We ran r2SCAN+rVV10 on substitutional P on the Te site in ordered In$_{0.5}$Ga$_{0.5}$S$_{0.5}$Te$_{0.5}$ (P$\bar{6}$m2) (on 1 of 8 sublattice sites) (remark: doubtful) and found that its total magnetic moment per cell is 0.000 Bohr magnetons and its maximum local spin moment is 0.000 Bohr magnetons.
We ran HSE06 on a neutral vacancy on the Cl sublattice in CsClF$_{2}$ (Pnnm) (32 atoms/cell) and found that its calculated maximum gap around the Fermi energy is 5.008 eV, its calculated electronic gap between occupied and empty levels is 0.049 eV, its total magnetic moment per cell is 1 Bohr magnetons and its maximum local spin moment is 0.401 Bohr magnetons.